Pt2Al3 in P-3m1; PBEsol + non-self-consistent spin-orbit coupling on rescaled r2SCAN geometries; bulk density of states at the Fermi level 0.178 states/(eV atom)